First-principles data

At the DFT (PBE) level, trigonal InGaPSb [P3m1] (in the InGaAsSb lattice) shows an average distance from each atom to its closest neighbor of 2.594 Å and a mean P-site bond distance (CN = 4) of 2.591 Å.